First-principles data

With vdW-DF2, we obtain for Ru₂GaP (P4/mmm) a heat of formation of -0.1 eV per atom.
With PBEsol, we obtain for ordered AlAs₀.₂Sb₀.₈ (R3m) (at 2 GPa) (remark: without LO-TO splitting) a highest-frequency Γ mode without LO–TO splitting of 366 cm⁻¹.